First-principles data

Calculations on ZrGaAl2 (space group P4/mmm) with TM yield a near-Fermi-level density of states (DOS, window half-width ≈ 0.4 eV) of 0.446 states/eV per atom.